Computed values

formula  symmetry  system  theory  result
Y8GeAs4S3  No. 166  antimony substitutional on arsenic (site 2 of 2), 1 in 8  HSE06  density of states N(E) averaged over approximately E_F ± 0.4 eV 0.201 states/eV per atom
ordered Hf0.5Zr0.5NbS4  No. 12  bromine substitutional on sulfur (site 1 of 4), 1 in 16  HSE12s  density of states N(E) averaged over approximately E_F ± 0.4 eV 0.193 states/eV per atom
Lu3TlC  No. 221  strontium substitutional on lutetium, 1 in 24  optB88-vdW  density of states N(E) averaged over approximately E_F ± 0.4 eV 0.471 states/eV per atom
Ca3ZnAl3Sn2  No. 157  germanium substitutional on tin, 1 in 12  PBEsol  density of states N(E) averaged over approximately E_F ± 0.4 eV 0.352 states/eV per atom
Sc8Cd3Ag  C2/m  -  PBEsol  density of states N(E) averaged over approximately E_F ± 0.4 eV 1.390 states/eV per atom; enthalpy of mixing ΔH_mix from the I4/mmm end members Sc2Cd and Sc2Ag 10.92 meV/atom
CrZn6  No. 139  -  HSE06  density of states N(E) averaged over approximately E_F ± 0.4 eV 0.291 states/eV per atom; maximum local spin moment 3.659 μB
VCr2AlB4  No. 47  iron substitutional on chromium, 1 in 8  r²SCAN+SOC  density of states N(E) averaged over approximately E_F ± 0.4 eV 0.365 states/eV per atom
Pt2AgS4  No. 141  tellurium substitutional on sulfur, 1 in 16  r²SCAN  density of states N(E) averaged over approximately E_F ± 0.4 eV 0.496 states/eV per atom
Co2NiCu3Al6  No. 8  zinc substitutional on copper (site 2 of 3), 1 in 9  PBEsol  density of states N(E) averaged over approximately E_F ± 0.4 eV 0.358 states/eV per atom; spin polarization near E_F -2.01 %; maximum local spin moment 0.135 μB
NaSr2Ta3O9  No. 164  neutral sodium-on-strontium antisite defect, 30-atom cell  r²SCAN  density of states N(E) averaged over approximately E_F ± 0.4 eV 0.176 states/eV per atom
In8N3As5  I-4m2  -  HSE06  density of states N(E) averaged over approximately E_F ± 0.4 eV 0.136 states/eV per atom
Y2Pd3RhGe4  C222  -  r²SCAN+rVV10  density of states N(E) averaged over approximately E_F ± 0.4 eV 0.477 states/eV per atom
Ni3Cu  No. 25  cobalt substitutional on nickel (site 1 of 3), 1 in 24  r²SCAN  density of states N(E) averaged over approximately E_F ± 0.4 eV 1.092 states/eV per atom; spin polarization near E_F -70.28 %; total magnetization of the cell 16.52 μB; maximum local spin moment 2.069 μB
Ta3Mo2  R-3m  V substituting for Ta (next to 7 Mo and 7 Ta), 1 in 21  r²SCAN  density of states N(E) averaged over approximately E_F ± 0.4 eV 0.747 states/eV per atom
Ba2PdZn3Ga4  P-4m2  -  r²SCAN+SOC  density of states N(E) averaged over approximately E_F ± 0.4 eV 0.451 states/eV per atom
TiAl3  C2/m  Sc substituting for Ti, 1 in 9  HSE06  density of states N(E) averaged over approximately E_F ± 0.4 eV 0.375 states/eV per atom